Crystal, Space group, Method, Result
CoPd5Cu6, Immm, r²SCAN, first-neighbor distance r(Co–Cu) 2.51 Å; first-neighbor distance r(Pd–Cu) 2.55 Å
SrLaZn4, Imm2, r²SCAN, average volume of strontium atoms by Bader partitioning 19.7 Å³; average volume of lanthanum atoms by Bader partitioning 24.9 Å³; average volume of zinc atoms by Bader partitioning 23.2 Å³